Task: estimate the r2SCAN meta-GGA result for a (10-11) slab of C14 ReBe2 (terminated by ReBe over Be and, on the other side, terminated by Re over 2 Be).
Answer: mean surface energy γ 3.41 J/m2 and mean tensile surface stress τ (in-plane average) 1.7 N/m

Task: estimate the r2SCAN meta-GGA result for a (010) slab of Ba7Al4Ge9 (space group Fmm2, orthorhombic) (terminated by a half-occupied layer of Ba over Ge and, on the other side, terminated by a half-occupied layer of Ba over Al).
Answer: mean surface energy γ 0.81 J/m2 and mean tensile surface stress τ (in-plane average) 0.5 N/m

Task: estimate the r2SCAN+rVV10 result for a (110) slab of AsTeS2 (space group P1, triclinic) (terminated by a half-occupied layer of S over S and S and, on the other side, terminated by a half-occupied layer of S over Te).
Answer: mean surface energy γ 0.27 J/m2 and mean tensile surface stress τ (in-plane average) 0.1 N/m

Q: What does r2SCAN meta-GGA give for a (10-10) slab of LaIr3Ge2 (space group P6/mmm, hexagonal) (terminated by Ge over 2 Ir and, on the other side, terminated by LaIr over Ge)?
A: The mean surface energy γ is 1.94 J/m2 and the mean tensile surface stress τ (in-plane average) is 1.8 N/m.

Q: What does r2SCAN+U give for a (013) slab of BaNd2CoO5 (space group Immm, orthorhombic) (terminated by O over O and Nd and, on the other side, terminated by CoO over O)?
A: The mean surface energy γ is 0.92 J/m2 and the mean tensile surface stress τ (in-plane average) is 2.1 N/m.

Task: estimate the r2SCAN meta-GGA result for a (011) slab of HfZr2NiIr2Ga3 (space group Amm2, orthorhombic) (terminated by a half-occupied layer of Ga over ZrNiGa, Ga, Ir and Hf and, on the other side, terminated by a half-occupied layer of Ga over Ir and Zr).
Answer: mean surface energy γ 2.14 J/m2 and mean tensile surface stress τ (in-plane average) 0.9 N/m

Task: estimate the r2SCAN meta-GGA result for a (11-20) slab of La3PdAl3Ge2 (space group P-62m, hexagonal) (terminated by a half-occupied layer of Al over Al and, on the other side, terminated by a half-occupied layer of Al over PdGe2).
Answer: mean surface energy γ 1.00 J/m2 and mean tensile surface stress τ (in-plane average) 0.5 N/m

Task: estimate the r2SCAN meta-GGA result for the (001) surface of HfZr2N (space group Cmc21) (ending in N over HfZr and, on the other side, ending in Zr over HfZr).
Answer: mean surface energy γ 2.23 J/m2 and mean tensile surface stress τ (in-plane average) 1.0 N/m

Q: What does r2SCAN meta-GGA give for a (111) slab of B2 ScAg (terminated by Ag over Sc and, on the other side, terminated by Sc over Ag)?
A: The mean surface energy γ is 1.37 J/m2 and the mean tensile surface stress τ (in-plane average) is 0.8 N/m.

Q: What does r2SCAN meta-GGA give for a (001) slab of Co9Si4B2 (space group I-42m, tetragonal) (terminated by 2 Si over 8 Co and, on the other side, terminated by CoB2 over 2 Si)?
A: The mean surface energy γ is 2.16 J/m2 and the mean tensile surface stress τ (in-plane average) is 1.0 N/m.

Q: What does r2SCAN+rVV10 give for a (011) slab of SrS3 (strontium trisulfide) (space group Aea2, orthorhombic) (terminated by S over 2 S and, on the other side, terminated by Sr over 2 S)?
A: The mean surface energy γ is 0.71 J/m2 and the mean tensile surface stress τ (in-plane average) is 0.6 N/m.

Q: What does r2SCAN+rVV10 give for a (10-11) slab of EuAu3(CN)6·3H2O (space group P6_3/mcm, hexagonal) (terminated by H (out of EuCHO) over H, a half-occupied layer of N, O (out of NO), a half-occupied layer of C, 0.5 Au (out of 3 Au), a half-occupied layer of C, N (out of NO), a half-occupied layer of N, H, H (out of CH), EuCO (out of EuCHO), H, H, NO (out of N2O) and C and, on the other side, terminated by N (out of N2O) over H (out of EuCHO), C (out of CH), H, a half-occupied layer of N, O (out of NO), a half-occupied layer of C, N, C, 2.5 Au (out of 3 Au), C, N, a half-occupied layer of C, N (out of NO), a half-occupied layer of N, H, CH, EuCO (out of EuCHO) and H)?
A: The mean surface energy γ is 0.48 J/m2 and the mean tensile surface stress τ (in-plane average) is 0.3 N/m.

Q: What does r2SCAN meta-GGA give for a (010) slab of BaCaGa4O8 (space group Imm2, orthorhombic) (terminated by Ga2O3 over Ga2O3 and, on the other side, terminated by BaCaO2 over Ga2O3)?
A: The mean surface energy γ is 1.36 J/m2, the offset of occupied surface levels above the VB edge is 0.50 eV, the unoccupied surface-state position below the conduction band edge is 0.33 eV and the mean tensile surface stress τ (in-plane average) is -0.3 N/m.

Task: estimate the r2SCAN meta-GGA result for a (10-11) slab of Y10NiAl3 (space group P6_3/mmc, hexagonal) (terminated by 2 Y over 2 Y and 3 Y and, on the other side, terminated by Y over 2 Al).
Answer: mean surface energy γ 1.17 J/m2 and mean tensile surface stress τ (in-plane average) 1.0 N/m

Q: What does r2SCAN meta-GGA give for a (01-12) slab of Cs2NaAl3F12 (space group R-3m, rhombohedral) (terminated by a half-occupied layer of F over Cs and, on the other side, terminated by a half-occupied layer of F over F)?
A: The mean surface energy γ is 0.53 J/m2, the offset of occupied surface levels above the VB edge is 0.99 eV, the unoccupied surface-state position below the conduction band edge is 0.28 eV and the mean tensile surface stress τ (in-plane average) is 0.6 N/m.

Task: estimate the r2SCAN meta-GGA result for a (0001) slab of Zr6CoAl2 (space group P-62m, hexagonal) (terminated by Zr3Co over Zr3Al2 and, on the other side, terminated by Zr3Al2 over Zr3Co).
Answer: mean surface energy γ 1.86 J/m2 and mean tensile surface stress τ (in-plane average) 1.9 N/m